Formula & Case & Method & Remark & Result \\
\hline
CH$_{3}$CH$_{2}$C(C)(O)CHCC(a) → CH$_{3}$CH$_{2}$C(C)O(a) + CHCC(a) on the ruthenium (10-15) surface & - & harmonic transition-state theory on r²SCAN+rVV10//rev-vdW-DF2 & the same calculation in rev-vdW-DF2 missed its lab check on barriers & 200 °C forward rate constant, log10(k/s⁻¹) 4.1; 300 °C forward rate constant, log10(k/s⁻¹) 5.8; 400 °C forward rate constant, log10(k/s⁻¹) 7.0; log10 k$_{b}$ (s⁻¹ per site, unit coverages) at 300 °C -1.6 \\
reaction Al(CH3)2(Cp)* → Al(CH3)(Cp)* + CH3* on Al-terminated Al3Ta(110) & - & harmonic transition-state theory on RPBE//rev-vdW-DF2 & only an estimate, as no saddle converged & 200 °C forward rate constant, log10(k/s⁻¹) 6.5; 300 °C forward rate constant, log10(k/s⁻¹) 7.6; 400 °C forward rate constant, log10(k/s⁻¹) 8.4; log10 k$_{b}$ (s⁻¹ per site, unit coverages) at 300 °C 6.4; base-10 logarithm of the reactive sticking coefficient at 300 °C -10.7 \\
loss of one H atom from adsorbed RhH(PF$_{3}$)$_{3}$ to the Rh(111) surface, leaving Rh(PF$_{3}$)$_{3}$* and H* & - & harmonic transition-state theory on rev-vdW-DF2 & this method missed its lab check on barriers & 200 °C forward rate constant, log10(k/s⁻¹) 12.9; 300 °C forward rate constant, log10(k/s⁻¹) 12.9; 400 °C forward rate constant, log10(k/s⁻¹) 12.9 \\
reaction MoO2(acac)2* → MoO2(acac)* + acac* on Mo(321) & acac: acetylacetonate & harmonic transition-state theory on optB88-vdW//rev-vdW-DF2 & the same calculation in rev-vdW-DF2 missed its lab check on barriers; the barrier may be far too high, as the path may not begin at the reactant's lowest pose; the saddle is mainly another motion than the bond's breaking & 200 °C forward rate constant, log10(k/s⁻¹) 0.4; 300 °C forward rate constant, log10(k/s⁻¹) 2.6; 400 °C forward rate constant, log10(k/s⁻¹) 4.0; log10 k$_{b}$ (s⁻¹ per site, unit coverages) at 300 °C -15.0; base-10 logarithm of the reactive sticking coefficient at 300 °C 0.0 \\
CH$_{3}$CCHC(CH$_{3}$)O* → CH$_{3}$CCHCCH$_{3}$* + O* on the Al-terminated RuAl(100) surface & - & harmonic transition-state theory on rev-vdW-DF2 & this method missed its lab check on barriers & 200 °C forward rate constant, log10(k/s⁻¹) 7.7; 300 °C forward rate constant, log10(k/s⁻¹) 8.6; 400 °C forward rate constant, log10(k/s⁻¹) 9.3; log10 k$_{b}$ (s⁻¹ per site, unit coverages) at 300 °C 3.8 \\
the reaction Mo((CH3)3CN)2* → Mo(CH3C(CH2)(CH3)N)((CH3)3CN)* + H* on Si-terminated hexagonal MoSi2(10-11) & - & harmonic transition-state theory on RPBE//rev-vdW-DF2 & - & 200 °C forward rate constant, log10(k/s⁻¹) -0.9; 300 °C forward rate constant, log10(k/s⁻¹) 1.6; 400 °C forward rate constant, log10(k/s⁻¹) 3.3; log10 k$_{b}$ (s⁻¹ per site, unit coverages) at 300 °C 1.9 \\
reaction Mo((CH3)3CN)2(CH3NCH2)(N(CH3)2)* → Mo((CH3)3CN)2(N(CH3)2)* + CH3NCH2* on Si-terminated Mo3Si(110) & - & harmonic transition-state theory on optB88-vdW//rev-vdW-DF2 & the same calculation in rev-vdW-DF2 missed its lab check on barriers; the barrier may be too low, as DFT didn't follow the whole path & 200 °C forward rate constant, log10(k/s⁻¹) 9.4; 300 °C forward rate constant, log10(k/s⁻¹) 10.0; 400 °C forward rate constant, log10(k/s⁻¹) 10.5; log10 k$_{b}$ (s⁻¹ per site, unit coverages) at 300 °C 3.8 \\
reaction Ir(cyclo[CCH2CH2CHCHCH2CH2CH])(MeCp)* → Ir(MeCp)* + cyclo[CCH2CH2CHCHCH2CH2CH]* on Ir(211) & - & harmonic transition-state theory on r²SCAN+rVV10//rev-vdW-DF2 & the same calculation in rev-vdW-DF2 missed its lab check on barriers & 200 °C forward rate constant, log10(k/s⁻¹) 12.3; 300 °C forward rate constant, log10(k/s⁻¹) 12.3; 400 °C forward rate constant, log10(k/s⁻¹) 12.4; log10 k$_{b}$ (s⁻¹ per site, unit coverages) at 300 °C 7.1 \\
reaction Ti(N(CH3)2)2* → Ti(N(CH3)2)* + N(CH3)2* on Si/Ti-terminated C54-TiSi2(131) (axes a < b < c) & - & harmonic transition-state theory on rev-vdW-DF2 & this method missed its lab check on barriers & 200 °C forward rate constant, log10(k/s⁻¹) -5.3; 300 °C forward rate constant, log10(k/s⁻¹) -2.1; 400 °C forward rate constant, log10(k/s⁻¹) 0.1; log10 k$_{b}$ (s⁻¹ per site, unit coverages) at 300 °C 6.4 \\
the reaction CH3C(CH)CH* → CH3CCH* + CH* on W(110) & - & harmonic transition-state theory on optB88-vdW//rev-vdW-DF2 & the same calculation in rev-vdW-DF2 missed its lab check on barriers & 200 °C forward rate constant, log10(k/s⁻¹) 10.8; 300 °C forward rate constant, log10(k/s⁻¹) 11.2; 400 °C forward rate constant, log10(k/s⁻¹) 11.5; log10 k$_{b}$ (s⁻¹ per site, unit coverages) at 300 °C -2.5 \\
Al(Me-amd)(C$_{2}$H$_{5}$)$_{2}$* → Al(Me-amd)(C$_{2}$H$_{5}$)* + C$_{2}$H$_{5}$* on the Al/Co-terminated CoAl(110) surface & Me-amd: N,N'-dimethylacetamidinate & harmonic transition-state theory on rev-vdW-DF2 & this method missed its lab check on barriers & 200 °C forward rate constant, log10(k/s⁻¹) 9.3; 300 °C forward rate constant, log10(k/s⁻¹) 9.8; 400 °C forward rate constant, log10(k/s⁻¹) 10.1; log10 k$_{b}$ (s⁻¹ per site, unit coverages) at 300 °C 4.5; base-10 logarithm of the reactive sticking coefficient at 300 °C 0.0 \\
reaction Ti(N(CH3)2)(NH2)(Cp)* → Ti(N(CH3)2)(Cp)* + NH2* on N/Ti-terminated TiN(100) & - & harmonic transition-state theory on optB88-vdW//rev-vdW-DF2 & the same calculation in rev-vdW-DF2 missed its lab check on barriers & 200 °C forward rate constant, log10(k/s⁻¹) -1.4; 300 °C forward rate constant, log10(k/s⁻¹) 1.1; 400 °C forward rate constant, log10(k/s⁻¹) 2.9; log10 k$_{b}$ (s⁻¹ per site, unit coverages) at 300 °C 9.1 \\
loss of one H atom from adsorbed CHCHCHCCH to the Cu(111) surface, leaving CHCCHCHC* and H* & - & harmonic transition-state theory on r²SCAN+rVV10//rev-vdW-DF2 & the same calculation in rev-vdW-DF2 missed its lab check on barriers & 200 °C forward rate constant, log10(k/s⁻¹) 2.8; 300 °C forward rate constant, log10(k/s⁻¹) 4.6; 400 °C forward rate constant, log10(k/s⁻¹) 5.8; log10 k$_{b}$ (s⁻¹ per site, unit coverages) at 300 °C 7.5 \\
dissociation of adsorbed AlH(CH$_{3}$)F into adsorbed Al(CH$_{3}$)F and H on the Al/Rh-terminated RhAl(110) surface & - & harmonic transition-state theory on r²SCAN+rVV10//rev-vdW-DF2 & the same calculation in rev-vdW-DF2 missed its lab check on barriers & 200 °C forward rate constant, log10(k/s⁻¹) 12.7; 300 °C forward rate constant, log10(k/s⁻¹) 12.9; 400 °C forward rate constant, log10(k/s⁻¹) 13.0; log10 k$_{b}$ (s⁻¹ per site, unit coverages) at 300 °C 13.1; base-10 logarithm of the reactive sticking coefficient at 300 °C 0.0 \\
CH$_{3}$OH* → CH$_{2}$OH* + H* on the Al-terminated θ-CuAl$_{2}$(001) surface & - & harmonic transition-state theory on r²SCAN+rVV10//rev-vdW-DF2 & the same calculation in rev-vdW-DF2 missed its lab check on barriers & 200 °C forward rate constant, log10(k/s⁻¹) -3.3; 300 °C forward rate constant, log10(k/s⁻¹) -0.6; 400 °C forward rate constant, log10(k/s⁻¹) 1.3; log10 k$_{b}$ (s⁻¹ per site, unit coverages) at 300 °C 2.4; base-10 logarithm of the reactive sticking coefficient at 300 °C -9.4 \\
the reaction CoO(acac)* → Co(acac)* + O* on Co(0001) & acac: acetylacetonate & harmonic transition-state theory on r²SCAN+rVV10//rev-vdW-DF2 & the same calculation in rev-vdW-DF2 missed its lab check on barriers; the saddle has no imaginary mode on a rigid slab & 200 °C forward rate constant, log10(k/s⁻¹) 8.0; 300 °C forward rate constant, log10(k/s⁻¹) 8.7; 400 °C forward rate constant, log10(k/s⁻¹) 9.2; log10 k$_{b}$ (s⁻¹ per site, unit coverages) at 300 °C 11.3 \\
*CH$_{2}$OH → *CH$_{2}$ + *OH on the Si-terminated (10-12) facet of TaSi$_{2}$ & - & harmonic transition-state theory on optB88-vdW//rev-vdW-DF2 & the same calculation in rev-vdW-DF2 missed its lab check on barriers & 200 °C forward rate constant, log10(k/s⁻¹) 5.8; 300 °C forward rate constant, log10(k/s⁻¹) 7.2; 400 °C forward rate constant, log10(k/s⁻¹) 8.1 \\